Cu₈Ti₁₅SiO₄₀ in No. 1 by DFT (r2SCAN) → maximum local magnetic moment 0.66 Bohr magnetons, J_s 0.00 T, energetic preference for ferromagnetism over the lowest-lying alternative ordering -20 meV per magnetic atom
LaRh3Cu2 in P6/mmm by r2SCAN+rVV10 (remark: the magnetic order is undecided) → maximum local magnetic moment 0.24 Bohr magnetons, J_s 0.00 T, modulus of the electron spin polarization P(E_F) 0.00 %, energetic preference for ferromagnetism over the lowest-lying alternative ordering -1 meV per magnetic atom
Na₇Sr₈Mn₈FeH₄₈ in No. 1 by DFT (r2SCAN) (remark: the magnetic order is undecided) → maximum local magnetic moment 2.86 Bohr magnetons, J_s 0.22 T, energetic preference for ferromagnetism over the lowest-lying alternative ordering 0.0 meV per magnetic atom
FeZn₁₅Sn₁₆Sb₁₆As₁₆ in No. 1 by r2SCAN+rVV10 → maximum local magnetic moment 3.14 Bohr magnetons, J_s 0.00 T, energetic preference for ferromagnetism over the lowest-lying alternative ordering -5 meV per magnetic atom